Simulation summary

Within HSE, C$_{14}$H$_{16}$N$_{2}$O$_{6}$Zn in P2$_{1}$/c is found to have a theoretical VBM–CBM gap of 4.8 eV.
Sn$_{6}$CuCa$_{2}$ in Amm2 was studied in r²SCAN, where its theoretical VBM–CBM gap equals 0.0 eV.
AgZr$_{6}$As$_{2}$ in P$\bar{6}$2m was studied in r²SCAN, where its theoretical VBM–CBM gap equals 0.0 eV.
ZrCe$_{2}$K$_{3}$S$_{6}$ in C2/m was studied in HSE, where its theoretical VBM–CBM gap equals 0.5 eV.
monoclinic Rb2KInCl4 in P2/m, #10 was studied in r2SCAN+rVV10, where its theoretical VBM–CBM gap equals 3.5 eV.
Within HSE, Li2Ni3AsO8 in R-3 is found to have a theoretical VBM–CBM gap of 2.3 eV.
Within r2SCAN+U, PuCeLi$_{2}$Cl$_{8}$ in P2/m is found to have a theoretical VBM–CBM gap of 1.1 eV.
TlMnB$_{2}$O$_{6}$ in P$\bar{1}$ was studied in r2SCAN+U, where its theoretical VBM–CBM gap equals 1.6 eV.
Within r²SCAN, La2OS2 in Cmc21 is found to have a theoretical VBM–CBM gap of 2.5 eV.
tetragonal scheelite lutetium niobate was studied in HSE, where its theoretical VBM–CBM gap equals 5.3 eV.
Within HSE, YLa$_{2}$Cs$_{3}$O$_{6}$ in C2/m is found to have a theoretical VBM–CBM gap of 4.0 eV.
BaSrYWO6 in P-1 was studied in HSE, where its theoretical VBM–CBM gap equals 1.2 eV.
PbRbAs in P3m1 was studied in HSE, where its theoretical VBM–CBM gap equals 0.7 eV.
Y$_{2}$TbCs$_{3}$S$_{6}$ in C2/m was studied in HSE (remark: 4f levels left out), where its theoretical VBM–CBM gap equals 3.0 eV.
Within HSE, IrPtTe$_{3}$ in R$\bar{3}$m is found to have a theoretical VBM–CBM gap of 0.0 eV.
InKGeO$_{4}$ in P2$_{1}$/m was studied in HSE, where its theoretical VBM–CBM gap equals 3.7 eV.